Simulation summary

formula, symmetry, system, theory, remark, result
F_O in amorphous In-Ga-Zn-O (In:Ga:Zn = 5:1:3), -, averaged over 3 sites where the replaced O was coordinated by 3 In and 1 Zn, HSE06, "a learned potential made the glass; not checked against measurements; some sites trap no further electrons; some of its traps are shallow in r2SCAN, and may ionise in a larger cell", trap depth E_c − E_t (+/−) -0.92 eV
tetragonal (P42/nmc) ZrO2 with Ta on 6.25% of the cation sites and N on 3.12% of the anion sites, -, "stress-free, one quasi-random Zr30Ta2O62N2 cell", r2SCAN+rVV10, -, effective coordination number of Ta 4.5; mean interatomic distance from Ta to its bonded neighbors 1.952 angstrom; effective coordination number of Zr 6.6; mean interatomic distance from Zr to its bonded neighbors 2.153 angstrom; effective coordination number of O 3.2; mean interatomic distance from O to its bonded neighbors 2.141 angstrom
InGaZnO4, P2/m, "vacancy of Ga next to interstitial H, with its cations ordered, net spin 0 μB at charge 0 and 1 μB at charge -1, in a metastable form at charge 0", HSE06 + one-dimensional multiphonon theory, "one charge is never the lowest (negative U); a lower electronic state was found; one charge would lose its carrier to a band; other routes probably dominate; such values missed their lab check badly, and real capture can be far faster", "hole-capture cross section of the -1 charge state at 300 K, direct multiphonon process 2.7e-18 cm²; hole-capture cross section of the -1 charge state at 150 K, direct multiphonon process 1.2e-20 cm²; hole-capture cross section of the -1 charge state at 450 K, direct multiphonon process 1.8e-17 cm²; hole capture coefficient C_p at 300 K by direct multiphonon capture, initial charge state -1 2.2e-11 cm³/s; activation energy of the hole capture cross section near 300 K for charge state -1 0.15 eV"
β-trisilicon tetranitride, "P6_3/m, hexagonal", "Si on the N site complexed with a missing N atom, 3-fold Si-coordinated N site (mean distance 1.74 Å) and 3-fold Si-coordinated N site (mean distance 1.74 Å), total magnetic moment 0 μB for q = 0 and 1 μB for q = -1, metastable configuration for q = 0", r2SCAN + one-dimensional multiphonon theory with HSE06 coupling, "one charge is never the lowest (negative U); other routes probably dominate; such values missed their lab check badly, and real capture can be far faster", "hole-capture cross section of the -1 charge state at 300 K, direct multiphonon process 4.6e-20 cm²"